Simulation summary

| Compound | Space group | Functional | Average net Bader charge per Co atom [e] | Average net Bader charge per Ir atom [e] | Average net Bader charge per Al atom [e] |
|---|---|---|---|---|---|
| CoIrAl2 | P4/mmm | r2SCAN | -1.22 | -3.08 | 2.15 |